Calculated properties

When Zn2Ga2InAlO8 (space group No. 12) is calculated with MACE-MPA-0+D3(BJ) (machine-learned potential), the ΔE_f is -2.10 eV/atom.
We ran PET-MAD-S 1.6+D3(BJ) (machine-learned potential) on a (111) slab of antifluorite Mg2Ge (space group No. 225) (7.4 Å film) and found that its surface formation energy is 0.85 J/m2.
We ran WC on CsCl-type YAg and found that its average DOS within approximately ±0.2 eV of the Fermi level is 0.649 states/eV per atom and its Fermi velocity averaged over the Fermi surface is 5.448 10⁵ m/s.
We ran r2SCAN on Li4AuCuSb2 (space group R3m) and found that its mean atomic volume is 16.6 Å3/atom.
As measured, CdSe (P63mc) has a band gap of 1.74 eV (300 K). When wurtzite CdSe (space group No. 186) is calculated with GLLB-SC, the calculated electronic band gap is 1.54 eV.
In experiments on bulk NaCl (Fm-3m), the band gap is 8.6 eV (298 K). When the (110) surface of rock-salt NaCl (space group Fm-3m) (11.9 Å film) is calculated with r²SCAN+D3(BJ), the calculated electronic band gap is 5.18 eV.
When a nanosheet of SnHf2S6 (space group No. 12) (2 layers) is calculated with r²SCAN+D3(BJ), the average nearest-neighbor distance is 2.521 Å, the thickness between the outermost atoms is 8.982 Å and the average interlayer distance d is 5.950 Å.
We ran MACE-MPA-0 (machine-learned potential) on NiTiSi4 (space group No. 123) and found that its mean atomic volume is 14.9 Å3/atom.
When a (100) slab of MoWNb (space group No. 42) (4.8 Å film) is calculated with PBE, the average nearest-neighbor distance is 2.556 Å, the vertical distance between the film's topmost and bottommost nuclei is 3.072 Å and the shortest interatomic distance d_min is 2.516 Å.
We ran PET-OMat-S (machine-learned potential) on Sn4Cu3Au (space group No. 12) and found that its lowest Γ-point phonon frequency excluding acoustic modes (imaginary reported as negative) is 51.41 cm⁻¹.
When a sheet of Nb2STe2Se is calculated with HSE03, the E_vac − E_F is 5.16 eV.
Experiment gives ZnS (phase not stated) an ionisation energy of 7.5 eV. We ran PBE on the (11-20) surface of 4H-ZnS (space group P63mc) (9.5 Å film) and found that its ionization potential is 6.17 eV.
We ran PBEsol on a (100) slab of AlIn2Sb3 (space group No. 119) (9.1 Å film) and found that its electron affinity χ is 3.97 eV.
We ran PBEsol on AlCuCoMn (space group No. 99) (remark: not the ground state; doubtful: it includes the strain energy of another functional's geometry) and found that its ΔE_f is -0.13 eV/atom.
When a (001) slab of pseudobrookite Ti2MgO5 (5.0 Å film) is calculated with rigid-ion Morse (force field), the surface formation energy is 1.44 J/m2.
We ran B3LYP on N substituting for O (site 3 of 4) in ScInSi2O7 (space group C2) (14.3% N) and found that its calculated ε(lowest unoccupied) − ε(highest occupied) is 2.734 eV, its net spin magnetic moment per cell is 1 μB and its highest spin magnetic moment among all atomic sites is 0.557 μB.